Simulation summary

MoW4Ta3 (R3, rhombohedral), neutral antisite W on the Ta sublattice, supercell of 32 atoms | GGA-PBEsol | density of states within about 0.4 eV of the Fermi energy: 0.731 states/eV per atom
SrTiO3 (Imma), Ta substituting for Ti, 1 in 6 | r²SCAN+rVV10 | substitution energy E_sub: 0.83 eV
ZrPbSc2O6 (Pmn2_1, orthorhombic), neutral missing Pb atom, 40-atom cell, μ_i = μ_i(pure element) | GGA-PBEsol | energy of formation: 3.12 eV
Li2TeF6 (P312, trigonal) | HSE06+BSE | E_B of the lowest-lying direct exciton: 1.370 eV | lowest bright exciton energy: 3.398 eV | refractive index at λ = 589 nm from the Bethe–Salpeter equation: 1.821